[DFT-r2SCAN] interstitial H near the interface of orthorhombic Hf0.5Zr0.5O2(100) on amorphous Al2O3, 5.4 Å into the amorphous Al2O3 from interface 2, bonded to 1 O at charge +1, bonded to 2 Al at charge -1 (remark: one site in one model; its depth differs with its charge; the same calculation in HSE06 missed its lab check): ε(+1/-1) above the valence band of orthorhombic-phase Hf₀.₅Zr₀.₅O₂ = 3.12 eV
[DFT-HSE06] m-hafnium oxide, (Sc_Hf + V_O) complex, on the O site with 4 Hf neighbours at a mean 2.20 Å, net spin 0 μB at charge -1 and 1 μB at charge -2 (remark: the pair isn't bound at some charges; the host also self-traps holes; such values missed their lab check): FWHM at 0 K of the luminescence from hole capture by a centre of charge -2 = 0.46 eV
[DFT-r2SCAN] a-InGaZnO₄ (low density, 5.53 g/cc), H atom (neighbours Ga at 1.60 Å (which has 3 O), Zn at 1.87 Å (4 O), In at 2.44 Å (4 O); nearest O at 2.63 and 2.65 Å) at an O vacancy holding one H (charge 0; as H on metal; the missing O was bonded to 1 In, 1 Ga and 1 Zn; nearest metals Ga at 1.7 Å, Zn at 2.2 Å, In at 2.3 Å, Ga at 2.8 Å and Ga at 3.3 Å) (remark: a learned potential made the glass; it may ionize in a larger cell; this form is never the stable one in HSE06): local s spin magnetization inside the PAW sphere = 0.005 electrons
[ωB97X-D3(BJ)] the gas-phase protolysis SnCl2F2 + HF → SnClF3 + HCl: length of the first reactant's tin–chlorine bond undergoing reaction = 2.26 Å, Sn–Cl Mayer bond order in the first reactant (reacting bond) = 1.07, first reactant's Hirshfeld charge on tin = 0.75 e, length of the reacting H–F bond in the second reactant = 0.93 Å, Mayer bond order (MBO) of the reactive H–F bond in the second reactant = 0.97
[RPBE on r2SCAN geometries] Al₃Ni₂ [P3̄m1], Os_Al center, the lowest of the inequivalent sites, rich limits set by the pure elements or spontaneous vacancies, ignoring other compounds (remark: not checked against measurements): defect formation energy of dissolved Os, Ni-rich chemical potentials, bulk Os reference = 1.27 eV, defect formation energy of dissolved Os, Al-rich chemical potentials, bulk Os reference = 2.26 eV
[HSE06 (partly with r2SCAN force constants) + T-matrix and Boltzmann transport] zinc-blende aluminum phosphide [F4̄3m], Fᵢ center, charge -1, no free-carrier scattering, 1e20 defects/cm³ (remark: the same calculation in r2SCAN missed its lab check on dopants that give free carriers; the defect's scattering is probably a little low; rough, as an atom is too loosely held to be harmonic): κ_lat at 300 K with defect-induced IFC changes alone (defect mass set to zero) = 45.6 W m-1 K-1
[r2SCAN on HSE06 geometries] cassiterite (tin dioxide), (N_O + Sb_Sn) complex, charge +1, spin 1/2, about Cs symmetry, nucleus: Sn with 5 O at 2.02 to 2.07 Å and 1 N at 2.14 Å, 2.14 Å from the atom with the most spin: net unpaired spin inside the atomic Voronoi polyhedron = -0.006 electrons
[transition-state theory with Eckart tunneling on ωB97M-V//ωB97X-D3(BJ)] the gas-phase ligand exchange Ru(C2H5)Cp(CO)2 + GeH4 → RuHCp(CO)2 + GeH3CH2CH3 (remark: not checked against measurements; part of the path wasn't followed, so the barrier may be higher): log10 P_rxn (per collision, T = 100 °C, high-pressure limit) = -31.7, log10 P_rxn (per collision, T = 200 °C, high-pressure limit) = -25.8, log10 P_rxn (per collision, T = 300 °C, high-pressure limit) = -22.0, log10 P_rxn (per collision, T = 400 °C, high-pressure limit) = -19.3